Simulation summary

* Sr2Pt4NiGa3 (P-4m2), neutral V(Ga) (5-fold site), 30-atom cell: N12 D(E) averaged from about 0.4 eV below to about 0.4 eV above E_F 0.510 states/eV per atom
* V4SiSe8 (F-43m), (0 0 1) surface plane, 14.9 Å film: DFT-PBEsol magnetization M 0.30 μB/atom
* BaCu (R-3m): DFT-r2SCAN calculated bandgap energy 0.00 eV
* ScMnGe (P4/nmm): DFT (LDA) D(E) averaged from about 0.4 eV below to about 0.4 eV above E_F 0.874 states/eV per atom, degree of spin polarisation around E_F -4.76 %, highest spin moment of any atom 1.945 Bohr magnetons
* ZrNbTa2Ge2 (P4mm): DFT (LDA) D(E) averaged from about 0.4 eV below to about 0.4 eV above E_F 0.468 states/eV per atom
* NbMoSe3Te (P-3m1), Bi(Se) (site 3 of 3), 1 in 18: r²SCAN+rVV10 D(E) averaged from about 0.4 eV below to about 0.4 eV above E_F 0.560 states/eV per atom
* MgSc4PtCu2 (R-3m): DFT-r2SCAN D(E) averaged from about 0.4 eV below to about 0.4 eV above E_F 0.719 states/eV per atom
* YSc4CuS8 (R3m), Br(S) (next to 1 Cu and 3 Sc), 1 in 16: r²SCAN+D3(BJ)-ATM substitution energy E_sub 0.48 eV
* MnFe2Ni (P-6m2): DFT-r2SCAN (remark: doubtful) heat of formation 0.14 eV atom⁻¹
* RbLiBr2 (Immm), (1 0 0) surface plane, 8.5 Å film: DFT-PBEsol EA 2.02 eV
* Y2Ag2S2TeSe (P1): DFT-r2SCAN heat of formation -1.41 eV atom⁻¹
* Ir3Si (I4/mcm), Rh(Ir) (13-fold site), 1 in 24: DFT-PBEsol D(E) averaged from about 0.4 eV below to about 0.4 eV above E_F 0.595 states/eV per atom
* PdAuIn (R-3m), (11-20) surface, 4.4 Å film: DFT-PBEsol D(E) averaged from about 0.2 eV below to about 0.2 eV above E_F 0.545 states/eV per atom
* Li2SnS3 (Cc): DFT-r2SCAN average electron effective mass 0.49 m0
* Sr3Ta2O8 (R-3m), neutral V(Sr) (4-fold site), 52-atom cell, from the pure elements: SevenNet-0 (machine-learned potential) (remark: doubtful: the cell's symmetry or starting geometry may have kept it from a lower structure) formation energy E_f 6.64 eV
* CuZnO2 (P3m1): DFT-PBEsol elastic modulus C33 218.8 GPa, elastic modulus C44 23.63 GPa, Hill-averaged Poisson ratio 0.403